{"formula": "orthorhombic VSbP", "sg": "#31", "xc": "r2SCAN+rVV10", "D_calc [g cm⁻³]": 5.69, "signed distance to the hull of all other phases (positive above) [meV atom⁻¹]": 367, "crystal binding energy relative to isolated atoms [eV atom⁻¹]": 4.01, "total density of states (TDOS) at EF [per eV per atom]": 0.44}